Computed values

Calculations on a (001)-oriented surface of silver dicyanamide (Pnma) (terminated by N over CN and AgC) with r2SCAN+rVV10 yield a calculated surface band gap of 3.53 eV.
Calculations on a neutral Ir-site vacancy in Ir3U3Sb4 (I-43d) (under iridium-rich conditions) with r2SCAN (remark: Another defect let the crystal relax to a form that is 4 meV per atom lower, so the crystal may be unstable, though in a metal so small a gain may come from the sampling of k-points) yield an energy of formation of 0.88 eV.
With r2SCAN, we obtain for a (101)-oriented surface of layered perovskite MoSr2O4 (I4/mmm) (terminated by a half layer of O over Sr) a specific surface energy of 1.25 J m-2.
With r2SCAN, we obtain for Si at infinite dilution in RuCo (Pmma) (remark: it replaces Co; with a chemical potential of 0.0 eV for the replaced atom) an E_sol relative to the pure solute element of -1.18 eV.
Calculations on S on Mo's site in 2H-MoS2 (P63/mmc) with HSE06 yield a (0/-1) defect level above the top of the valence band of 0.80 eV and a (0/-1) defect level below the bottom of the conduction band of 0.66 eV.
Calculations on an Ir-on-Ag antisite in AgIrS2O8 (C2/m) with DD-RSH-CAM (remark: further charges may be stable) yield a (+2/+1) defect level above the top of the valence band of 0.80 eV, a (+2/+1) defect level below the bottom of the conduction band of 5.07 eV, a (+1/0) defect level above the top of the valence band of 2.65 eV and a (+1/0) defect level below the bottom of the conduction band of 3.23 eV.
Calculations on SiAsSe (Pnna) with r2SCAN+rVV10 yield an exfoliation energy of 17.5 meV/Å^2, an exfoliation energy per atom of 71 meV per atom, a single-layer ionization energy (IE) of 5.94 eV and a monolayer electron affinity χ of 3.41 eV.
Calculations on O migration by the interstitial mechanism in rutile GeO2 (P42/mnm) (path: the easiest) with r2SCAN on a learned potential's paths yield a migration barrier of 0.32 eV.
Calculations on Ga incorporated on the Be sublattice in α-beryllium iodide (Ibam) with r2SCAN+rVV10 with HSE06 band edges yield a (+1/0) defect level above the top of the valence band of 2.11 eV, a (+1/0) defect level below the bottom of the conduction band of 2.67 eV, a (0/-1) defect level above the top of the valence band of 2.33 eV and a (0/-1) defect level below the bottom of the conduction band of 2.45 eV.
Calculations on N incorporated on the P sublattice in rock salt lanthanum phosphide (under the most favorable growth conditions for the defect) with r2SCAN+rVV10 with HSE06 band edges yield a defect formation energy of the +2 charge state for E_F at the valence band edge of 1.60 eV and a defect formation energy of the 0 charge state for E_F at the valence band edge of 1.07 eV.
Calculations on Cl incorporated on the S sublattice in ordered AgTe0.5S1.5 (Cc) (Wyckoff site 4a, x = 0.26, y = 0.46, z = 0.68) with r2SCAN with HSE06 band edges yield a (+1/0) defect level above the top of the valence band of 1.09 eV, a (+1/0) defect level below the bottom of the conduction band of 1.19 eV, a (0/-1) defect level above the top of the valence band of 1.24 eV and a (0/-1) defect level below the bottom of the conduction band of 1.03 eV.
Calculations on Zn vacancy in Ba2ZnO3 (C2/c) with r2SCAN with HSE06 band edges (remark: further charges may be stable) yield a (+1/-1) defect level above the top of the valence band of 0.94 eV, a (+1/-1) defect level below the bottom of the conduction band of 3.47 eV, a (-1/-2) defect level above the top of the valence band of 1.18 eV and a (-1/-2) defect level below the bottom of the conduction band of 3.23 eV.